formula, case, functional, remark, NQCC C_Q for ¹⁷O [MHz], quadrupole asymmetry parameter η
"In-Ga-Zn oxide (amorphous, 1:3:6 metal atomic ratio)", "O atom (of a hydroxyl; neighbours Zn at 2.02 Å (which has 4 O), Zn at 2.08 Å (4 O), In at 2.46 Å (5 O); H at 0.989 Å; 0.99 Å from the defect) at interstitial H (charge +1; as a hydroxyl; nearest metals Zn at 2.2 Å, Zn at 2.4 Å, Ga at 2.4 Å, In at 2.7 Å and Zn at 2.8 Å)", HSE06 on r2SCAN geometries, such values missed their lab check; a learned potential made the glass, -3.89, 0.56